a regular Ga-O bond near the interface of amorphous SiO2 on β-Ga2O3(-201), 0.0 Å into the β-Ga2O3 from interface 1, total charge 0, reaction: Ga-O + NH3 → Ga-NH2 + H-O; HISS (remark: one path at one site in one model; an end point may not be fully relaxed; not checked against measurements); E_FS − E(site⁰) − E(NH₃, gas): 0.79 eV